DFT results

| Crystal | Space group | Theory | Result | measured |
|---|---|---|---|---|
| O4-LiCoO2 | P63mc, hexagonal | r²SCAN | ρ 4.90 g/cc; E_hull (compound itself excluded from the hull) 40 meV per atom; cohesive energy 4.71 eV per atom | LiCoO2 (layered rhombohedral, R-3m): density 5.05 g/cm³ |
| rhombohedral InAlO2 | R32, rhombohedral | r²SCAN | ρ 5.13 g/cc; E_hull (compound itself excluded from the hull) 194 meV per atom; cohesive energy 5.18 eV per atom | - |
| tetragonal Zr4PdCd | P4/mmm, tetragonal | r²SCAN | ρ 7.59 g/cc; E_hull (compound itself excluded from the hull) 1 meV per atom; cohesive energy 4.96 eV per atom; density of states at the Fermi level 0.72 per eV per atom | - |
| rhombohedral NaLi4N | R-3m, rhombohedral | r²SCAN | ρ 0.99 g/cc; E_hull (compound itself excluded from the hull) 32 meV per atom; cohesive energy 2.29 eV per atom; density of states at the Fermi level 0.21 per eV per atom | - |